First-principles data

* trigonal NbMo3SSe7 [P3m1, trigonal], biaxially strained by -0.8% in the (0001) plane: HSE06 hybrid DFT calculated band-gap energy 0.00 eV
* Ag2SiSeTe2 [Cmc21], +1.6% biaxial strain in the (100) plane: PBE0 calculated band-gap energy 1.54 eV